crystal, case, functional, remark, result
Ru at the fcc Cu Σ9 (221)[1-10] symmetric tilt GB, "replacing copper 1.6 Å from the grain-boundary plane, one solute atom for every 0.77 nm²", r²SCAN, this method missed its lab check, segregation energy ΔE_seg from a bulk Cu substitutional site (negative if bound) 0.02 eV
Ag at the coincidence interface of Cu(111) with N-terminated TiN(111), "one solute atom per 0.66 nm², matched at 4:3 surface cells, rotated by 30°, TiN strained by -2.4% and -2.4%", r²SCAN, "not checked against measurements; an idealized interface, with no sites tried inside the TiN", solute segregation energy to the lowest-energy site from a substitutional site in bulk Cu (negative if bound) -0.01 eV